According to rev-vdW-DF2, Hf2CTe2 [I4/mmm] has a formation energy of -0.51 eV/atom.
At the DFT (PBE) level, tetragonal HfNbC2 [#123] shows a formation energy of -0.80 eV/atom.
At the MACE-MPA-0 (machine-learned potential) level, orthorhombic TaWCN [#25] shows a formation energy of -0.46 eV/atom.
At the AM05 level, rhombohedral Ga3Al2P3As2 [#160] shows a formation energy of -0.41 eV/atom.
At the DFT (PBE) level, cubic LuYIn2 [#225] shows a formation energy of -0.44 eV/atom.
According to optB88-vdW, monoclinic Hf2Ta3CrC6 [#8] (remark: doubtful: it includes the strain energy of another functional's geometry) has a formation energy of -0.71 eV/atom.
At the DFT (PBEsol) level, tetragonal PdPtGeSi [#99] shows a formation energy of -0.51 eV/atom.
According to SCAN, monoclinic MnPTe3 [#12] (remark: doubtful: it includes the strain energy of another functional's geometry) has a formation energy of -0.08 eV/atom.
At the rev-vdW-DF2 level, hexagonal WReTe4 [#187] shows a formation energy of 0.09 eV/atom.
At the PET-OMAD-S (machine-learned potential) level, tetragonal La2Rh2Cd [#127] shows a formation energy of -0.64 eV/atom.
According to DFT-LDA, NbTaCSi [Pmm2] has a formation energy of -0.21 eV/atom.
At the DFT (PBE) level, CoHf2 [Fm-3m] shows a formation energy of -0.10 eV/atom.
According to PBE+D4, monoclinic Ga3Al3N5Sb [#8] has a formation energy of -0.57 eV/atom.
At the DFT-LDA level, ZnGeO2 [Cmc21] (remark: doubtful: it includes the strain energy of another functional's geometry) shows a formation energy of -1.43 eV/atom.
According to DFT (PBE), tetragonal SrCaSn2O6 [#123] has a formation energy of -2.12 eV/atom.
At the WC level, hexagonal Zn3SeTe2 [#186] (remark: doubtful: it includes the strain energy of another functional's geometry) shows a formation energy of -0.47 eV/atom.
At the DFT-LDA level, ScGaTe2H2 [Pmm2] shows a formation energy of -0.46 eV/atom.
At the vdW-DF-cx level, rhombohedral La3LuO6 [#148] (remark: doubtful: it includes the strain energy of another functional's geometry) shows a formation energy of -3.62 eV/atom.
According to MACE-MPA-0 (machine-learned potential), trigonal LaGd3S6 [#156] has a formation energy of -2.03 eV/atom.
At the SevenNet-0+D3(BJ) (machine-learned potential) level, HfZr3O8 [P-42m] shows a formation energy of -3.46 eV/atom.
According to SevenNet-0 (machine-learned potential), tetragonal Ag4GeSe2S2 [#113] has a formation energy of -0.10 eV/atom.
According to DFT (r2SCAN), W2ReO9 [Cmmm] (remark: doubtful: it includes the strain energy of another functional's geometry) has a formation energy of -2.06 eV/atom.
According to PBE+D3(BJ), monoclinic TiSnS2Se2 [#6] has a formation energy of -0.78 eV/atom.
At the DFT (PBEsol) level, rhombohedral Zn7S4Se3 [#160] (R3m order with 43% unlike pairs) shows a formation energy of -0.74 eV/atom.